DFT-r2SCAN gives Y2ScP3 (P-3m1) an unscreened free-electron (Drude) plasma energy of 2.08 eV, a first (lowest) plasmon energy of 16.72 eV, a total solar absorptance of an opaque surface of 62 %, a VLT (10 nm film) of 38 %, a width of the hyperbolic frequency range of 0.00 eV and a mean ε2 over 800–2500 nm (interband only, no Drude term) of 6.8. DFT-r2SCAN predicts that Tm2CdGe2 (P4/mbm) has a V_zz at the Cd nucleus of -3.51 ×10²¹ V/m², a η_Q(Cd) of 0.00, a V_zz at the Ge nucleus of -11.4 ×10²¹ V/m², a η_Q(Ge) of 0.42, an abs(C_Q) for Ge of 54.0 MHz and a highest zero-field quadrupole resonance frequency of the Ge nuclei of 8.87 MHz. DFT-r2SCAN gives ScRuZn (Imma) a density of states at the Fermi level of 0.73 per eV per atom. DFT-r2SCAN predicts that Sc3PdAl3Ge2 (P-62m) has a volume-specific absorption cross-section σ_abs/V of a small sphere in H₂O (400–700 nm) of 12 μm²/μm³ and a volume-specific absorption cross-section σ_abs/V of a small sphere in H₂O (700–1350 nm) of 4.3 μm²/μm³. DFT-r2SCAN gives cadmium pyrophosphate (P-1) an electron density-of-states effective mass of 0.44 m_e, an effective density of states at the conduction band edge at 300 K of 7.2e+18 cm⁻³, an energy of the next conduction band above the lowest one of 2.17 eV, an effective mass of holes of 3.1 m_e, a m_h* (DOS) of 4.0 m_e and a N_V (300 K) of 2e+20 cm⁻³. r2SCAN+U predicts that LiMn2O10P2 (P1) has a m_e*[001] of 1.6 m_e and a m_e* (⊥ ac) of 41 m_e. DFT-r2SCAN predicts that GaCu5Zr6 (Immm) has a gallium 4p occupation number per atom of 2.6 and a gallium 4p band centre (filled states only, Fermi level at zero) of -2.51 eV. DFT-r2SCAN gives Ce3Ni2Ga2 (Pbcm) a Ce 5d partial density of states at the Fermi level per eV per Ce atom of 0.71, a Ce 4f partial density of states at the Fermi level per eV per Ce atom of 1.68, a Ni 3d partial density of states at the Fermi level per eV per Ni atom of 0.37, a Ga 4s partial density of states at the Fermi level per eV per Ga atom of 0.017 and a Ga 4p partial density of states at the Fermi level per eV per Ga atom of 0.38.